Simulation summary

Calculations on SiICH3* dissociation to CH3* + SiI* on Mo5Si3(110)-Si with RPBE//rev-vdW-DF2 yield an activation energy from the adsorbed reactant of 1.59 eV.
Calculations on a C atom (bonded to 3 H and N; C-N 1.45 Å; one of 3 alike) of intact adsorbed HfCp(NMe2)3 on Si(100)-(2×1) with two F atoms per dimer, one at each end (coverage 0.85 per nm²) with r2SCAN ΔSCF on r2SCAN+rVV10 geometries (remark: not checked against measurements; partly dissociated, with a bond stretched by over 18%; at best metastable, as a reacted form is lower) yield a ΔEB(C 1s) relative to C bound to one N and 3 H in gaseous (C5H5)Hf[N(CH3)2]3 of 0.79 eV, an initial-state contribution to ΔEB(C 1s), referenced to the C site with one N and 3 H neighbors in Hf(C5H5)(NMe2)3(g) of 1.66 eV and a final-state term of ΔEB(C 1s) relative to C bonded to 3 H and N in gaseous Hf(C5H5)(NMe2)3 of -0.87 eV.
With optB88-vdW//rev-vdW-DF2, we obtain for the reaction Ru(dmbd)(CO)* → Ru(dmbd)* + CO* on Al/Ru-terminated RuAl(110) (dmbd: 2,3-dimethylbutadiene) (remark: this method puts whole depositions too far uphill) a ΔrE for separately adsorbed species of -0.24 eV.
With HSE06, we obtain for an yttrium–lanthanum defect pair (Y_Hf–La_Zr) in ordered Hf0.5Zr0.5O2 (Pc) (polar orthorhombic phase, Hf and Zr in alternate (001) planes, charge -1, spin 1/2, about C1 symmetry, nucleus: Hf with 7 O at 2.01 to 2.34 Å, 2.06 Å from the atom with the most spin) (remark: this charge is never the stable one) an atomic spin population (Voronoi partitioning) of -0.012 electrons, a local s-channel spin population (PAW-sphere projection) of -0.001 electrons, a p-projected spin magnetization within the atom's PAW sphere of -0.001 electrons and a d contribution to the site's PAW-sphere spin magnetisation of -0.012 electrons.
With rev-vdW-DF2, we obtain for the band of the symmetric N-H stretch of weakly hydrogen-bonded NH2 bonded to Si (one mode per cell) at the reacting site before the step N-HfCl(NH2)2* + NH3 → N-Hf(NH2)3* + HCl (earlier: HfCl4 binds at N-H and loses Cl as HCl, then NH3 replaces the grafted group's Cl with NH2, releasing HCl (twice)) on (0001)-oriented β-Si3N4 with 6.0 NH2 and 6.0 NH surface species per nm² (1.5 nm² cell) (remark: not checked against measurements) a surface-normal component of the infrared intensity per cell of 1.4 km/mol.
Calculations on an ordered monolayer of the carboxylic acid C12H24O2 (R-COOH → RCOO* + ½ H2, R = undecyl) on bare Ta(110) (5.21 molecules per nm², 2 per cell) with optB88-vdW on rev-vdW-DF2 geometries (remark: not checked against measurements; noisy by about 0.05 eV) yield a work function of the surface without the monolayer of 4.99 eV.
Calculations on the band of the skeletal bend at N bonded to two C and Mo (mixed with the Mo-N stretch of N bonded to two C and Mo; one mode per cell) at the reacting site after the step O-H* + Mo(NtBu)2(NMe2)2 → O-Mo(NtBu)2(NMe2)* + HNMe2 on α-cristobalite SiO2(101) surface with 4.9 single silanol groups per nm² (1.6 nm² cell) with PBEsol (remark: not checked against measurements; the product may have lower forms) yield a surface-normal component of the infrared intensity per cell of 0.5 km/mol.
With r2SCAN ΔSCF on r2SCAN+rVV10 geometries, we obtain for an O atom (bonded to C, and to Hf of the surface; accepting an H bond from O) of intact adsorbed hexafluoroacetylacetone (enol) on fluorinated monoclinic HfO2(001) with 7.6 × 10¹⁴ bridging F atoms/cm² (coverage 0.95 per nm²) (remark: not checked against measurements; one of several forms of this termination; the surface is metastable, as it has a lower form; at best metastable, as a reacted form is lower) a ΔEB(O 1s) vs. O bonded to C in gas-phase Hhfac of -1.60 eV, an initial-state part of the O 1s shift (relative to O bonded to C in gaseous Hhfac) of -0.45 eV and a ΔBE_fs(O 1s) relative to O bonded to C in gas-phase Hhfac of -1.15 eV.
Calculations on gaseous Mo2F8S2, the dimer of MoSF4 (from the crystal with space group Pca21, 24 formula units per primitive cell) with rev-vdW-DF2 yield a total dipole moment μ_tot of 0.00 D.
With optB86b-vdW on r2SCAN geometries, we obtain for diffusion of interstitial ruthenium in niobium disilicide (P6222) (remark: not checked against measurements) an energy barrier for migration parallel to [001] of 1.75 eV, an activation energy for migration in three dimensions of 1.84 eV and a solution energy at the highest saddle point, relative to bulk Ru of 4.19 eV.
Calculations on the gas-phase reaction TaI5 + CH3SH → Ta(CH3S)I4 + HI with ωB97M-V//ωB97X-D3(BJ) (remark: this method missed its lab check on transition metals' reaction enthalpies) yield a heat of reaction ΔH at 298 K of 5.5 kJ mol⁻¹, a Gibbs free energy of reaction at 100 °C and 1 bar of 9.9 kJ mol⁻¹, a Gibbs free energy of reaction at 200 °C and 1 bar of 10.8 kJ mol⁻¹, a Gibbs free energy of reaction at 300 °C and 1 bar of 11.7 kJ mol⁻¹ and a Gibbs free energy of reaction at 400 °C and 1 bar of 12.3 kJ mol⁻¹.
With r2SCAN, we obtain for an Mg atom inserted into amorphous La2Si2O7 (charge +2, mean over cells) (remark: a learned potential made the glass) a Q_Bader(Mg) at the initial minimum of the migration path of 1.76 e, a N↑ − N↓ in the initial state of migration of 0.0 Bohr magnetons, a distance from Mg to its nearest atom at the start of migration of 1.97 angstrom and a network deformation energy of the glass in the initial configuration of the diffusion hop of 2.54 eV.
With B2GP-PLYP-D3(BJ)//ωB97X-D3(BJ), we obtain for the gas-phase dissociative ionization e⁻ + SbH(iPr)2 → Sb(iPr)2⁺ + H + 2 e⁻ (remark: not checked against measurements) a reaction threshold energy from thermochemistry at 0 K of 9.82 eV.
Calculations on substitutional mercury on the titanium site in tetragonal strontium titanium trioxide (net spin 0 μB at charge 0 and 1 μB at charge -1, in a metastable form at charge 0) with DD-r2SCAN (remark: one charge is never the lowest (negative U); depends on the cell's size; may include a distortion of the host itself; such values missed their lab check) yield a vertical emission energy for radiative electron capture at charge state 0 of 1.34 eV, an E_abs for electron photoemission to the conduction band from q = -1 (vertical) of 3.61 eV, a vertical PL energy, valence band hole captured by the defect at q = -1 of 0.14 eV and a vertical hole photoionization energy of the defect in charge state 0 of 2.41 eV.
Calculations on an H atom (of a hydroxyl; nearest O at 0.971 and 2.42 Å; its O has Zn at 1.94 Å (which has 4 O), Zn at 2.04 Å (4 O), Zn at 2.14 Å (4 O)) at an O vacancy holding two H (charge +2; as one H on metal and a hydroxyl; the missing O was bonded to 1 Ga and 3 Zn; nearest metals Ga at 1.7 Å, Zn at 2.1 Å, Zn at 2.3 Å, Zn at 2.9 Å and Ga at 3.4 Å) in amorphous gallium zinc oxide with an atomic Ga:Zn ratio of 1:2 with HSE06 on r2SCAN geometries (remark: such values missed their lab check, which had only other elements; a learned potential made the glass) yield a ²H QCC (C_Q) of 0.282 MHz and an EFG asymmetry parameter η of 0.06.
Calculations on a Si dangling bond (backed by three Si) near the interface of Al2O3 on Si(001) (0.5 Å into the Si from interface 2, the lower (001) face of Si against Al2O3, total charge 0, reaction: among the atoms of Si• + HCl, a step that breaks O-H) with r2SCAN (remark: one path at one site in one model; a more direct path may be much lower; the start was held apart, and is no minimum; more than one step, with one saddle converged; the path dips below its end; the start differs between HSE06 and r2SCAN; only H's modes are counted; not checked against measurements) yield a zero-point energy of the transition state minus that of the reactant state, with hydrogen of -0.133 eV, a forward-barrier shift from zero-point motion with deuterium of -0.094 eV, a zero-point shift of the backward barrier, protium of 0.101 eV, a ΔZPE of the reverse barrier with deuterium of 0.071 eV, a zero-point vibrational energy (ZPVE) correction to the energy of reaction, with H of -0.234 eV and a zero-point vibrational energy (ZPVE) correction to the energy of reaction, deuterium case of -0.165 eV.